Simulation summary

| crystal | space group | case | functional | result |
|---|---|---|---|---|
| CeZnZr3N6 | Cmc21, No. 36 | - | r2SCAN | magnetic moment 0.0 μB per atom |
| Sc4Ti4TeO16 | P-1, No. 2 | - | r2SCAN | theoretical VBM–CBM gap 2.0 eV |
| In2V3Cl8 | C2/m, No. 12 | - | r2SCAN+rVV10 | theoretical density 3.25 g/cm^3; formation energy ΔE_cp relative to the most competing phases 46 meV per atom; E_coh 3.84 eV/atom |
| La3ScS | P4/nmm | (001) surface | r2SCAN+rVV10 | E_surf 0.7 J m⁻² |